Calculated properties

β-cristobalite silica [No. 227], +2.4% [111] uniaxial strain / PET-OMAD-S+D3(BJ) (machine-learned potential) / energy relative to the unstrained cell: 6.011 meV/atom / uniaxial stress, positive in tension: 4.749 GPa